First-principles data

BeHgZnTe3 (space group #8), (010) surface plane, 6.4 Å film / DFT-r2SCAN / ionization energy: 5.44 eV
B3As2Sb (space group #44), (100) surface plane, 3.5 Å film / revPBE / ionization energy: 5.06 eV
BeCdSn2P4 (space group #82), (100) surface plane, 11.3 Å film / PBE+D3 / ionization energy: 4.77 eV
cotunnite strontium fluoride, (010) surface plane, 3.8 Å film / DFT-PBEsol / ionization energy: 8.41 eV; vs lab value: SrF2 (Fm-3m): ionisation energy 10.96 eV (printed as work function, counted from valence band top)
ordered InAs0.5Sb0.5 (space group #31), (100) surface plane, 9.1 Å film / DFT-PBE / ionization energy: 4.74 eV
YIn2GaN4 (space group #8), (010) surface plane, 5.4 Å film / HSE06@PBE / ionization energy: 5.22 eV
yttrium tantalate (space group #119), (100) surface plane, 6.0 Å film / revPBE / ionization energy: 5.24 eV
Ga2AlNP2 (space group #8), (010) surface plane, 3.7 Å film / DFT-PBE / ionization energy: 5.78 eV
ordered Ge0.5Si0.5O2 (space group #31), (100) surface plane, 4.2 Å film / HSE06@PBE / ionization energy: 8.58 eV
zincblende cadmium selenide (space group #216), (110) surface plane, 11.0 Å film / optB88-vdW / ionization energy: 5.89 eV; vs lab value: CdSe (phase not stated): ionisation energy 6.62 eV (single crystal, (110) face, 1x1 surface)
alpha-tin (space group #227), (110) surface plane, 9.5 Å film, hydrogen-capped / DFT-r2SCAN / ionization energy: 4.66 eV
SnSi2Ge3 (space group #44), (010) surface plane, 18.0 Å film, hydrogen-capped / DFT-PBEsol / ionization energy: 4.08 eV
ordered GaSe0.625S0.375 (space group #8), 2D form, 1 layer / revPBE+D3 (remark: doubtful) / ionization energy: 5.76 eV
ordered Cd0.5Zn0.5Se (space group #156), (11-20) surface plane, 6.2 Å film / rev-vdW-DF2 / ionization energy: 6.00 eV
SnPtS4, 2D form / HSE06@PBE / ionization energy: 6.63 eV
ordered GaTe0.5Se0.5 (space group #160), 2D form, 1 layer / HSE06@PBE (remark: doubtful) / ionization energy: 5.44 eV
AlBN2, Zn substituting for B in a sheet, 1 in 8 / DFT-HSE06 / ionization energy: 6.24 eV
strontium nitride fluoride, (11-20)-oriented film, about 8 Å thick ({110} on the underlying cubic axes), with H for the outermost F / PBE+D3(BJ) / ionization energy: 2.20 eV
arsenic, 2D form / DFT (LDA) (remark: doubtful: the cell's symmetry or starting geometry may have kept it from a lower structure) / ionization energy: 4.29 eV
zincblende mercury telluride, (110) surface plane, 14.0 Å film / DFT-PBE / ionization energy: 4.79 eV; vs lab value: HgTe (F-43m): ionisation energy 5.5 eV (photoelectric threshold)
ordered Sr0.5Ca0.5H2 (space group #26), (010) surface plane, 6.9 Å film / BLYP+D3(BJ) / ionization energy: 3.72 eV
ordered Sc0.5In0.5N (space group #12), (100) surface plane, 20.4 Å film / DFT (LDA) / ionization energy: 4.43 eV
GeSi2C2Sn (space group I-4m2), (100) surface, 3.5 Å film / DFT-PBE / ionization energy: 3.82 eV
t-hafnium oxide, (100) surface plane, 8.9 Å film / RPBE / ionization energy: 4.87 eV